Simulation summary

* CuAu2TiSe4 (Pm): r²SCAN+rVV10 ΔEf -0.52 eV atom⁻¹
* rhombohedral AlGa2SbTe6 (No. 166): r²SCAN+rVV10 calculated VBM–CBM gap 0.00 eV